First-principles data

Formula  Symmetry  Method  Calculated bandgap [eV]
monoclinic AlCdLa  #12  r2SCAN meta-GGA  0.00